epsilon-TiH2, +1% biaxial strain in (110), no Poisson relaxation by PBEsol (remark: without LO-TO splitting) => highest optical phonon frequency at Γ 1348 cm⁻¹
SnCd2ZnO5 [#156] by rev-vdW-DF2 => heat of formation -1.2 eV per atom
4H-Si [#194] by PBE => calculated bandgap energy 0.6 eV; vs lab value: Si (phase not stated): band gap 1.12 eV (indirect, intrinsic)
NbHf3O8 [#121] by LDA (remark: doubtful: the average over energy may be far from the value at the Fermi level itself, and can even change the other way) => density of states N(E) averaged over approximately EF ± 0.4 eV 0.336 states/eV per atom
InTeCl [#186] by PBE+D3(BJ) (remark: without LO-TO splitting) => highest optical phonon frequency at Γ 209 cm⁻¹
Pd3Ga2Sn2 [Cm] by SevenNet-l3i5 (machine-learned potential) (remark: without LO-TO splitting) => highest optical phonon frequency at Γ 211 cm⁻¹
WV4TaC6 [#174], -0.8% equibiaxial strain in (0001) by r2SCAN => strain component in the direction normal to (0001) 0.347 %
ZnCdGaIn3O8 [R3m] by r2SCAN+D3(BJ) => min. optical phonon freq. at Γ (imag. as negative) 84.49 cm⁻¹
ordered Hf0.4Ti0.6N [#166], +1% equibiaxial strain in (0001) by PET-MAD-S 1.6 (machine-learned potential) => strain-induced change in total energy 2.696 meV per atom, mean biaxial stress (tension positive) 4.079 GPa
NbLaPb2O6 [#12] by PBE => mass density 7.770 g cm⁻³, average distance from each atom to its closest neighbor 2.145 Å, a 10.14 Å, b 5.974 Å, cell parameter along the c axis 6.277 Å, cell angle beta (conventional cell) 123.4 deg
HfP2S6 [#43], +1% equibiaxial strain in (001) by r2SCAN => a 8.051 Å, b 11.54 Å, cell parameter along the c axis 21.59 Å, mass density 2.866 g cm⁻³, average distance from each atom to its closest neighbor 2.077 Å, min. S–1NN distance 2.013 Å
Y6AlGaN8 [C2/m], on the lattice of Y6ScGaN8 by LDA => hole eff. mass (directional harmonic avg.) 0.466 m_e
Ge2BiGaTe5 [#156] by rev-vdW-DF2 => atomic volume 29 Å3/atom
ScSb3Se4Te2 [#160] by PET-OMat-S+D3(BJ) (machine-learned potential) (remark: without LO-TO splitting) => highest optical phonon frequency at Γ 255 cm⁻¹
AlScGa4N6 [#8], -3.6% [001] uniaxial strain, lateral dimensions fixed by r2SCAN+D3(BJ)-ATM => conduction-band effective mass 0.25 m_e
Bi2Se2Te, isolated sheet by PBE => electron affinity 4.9 eV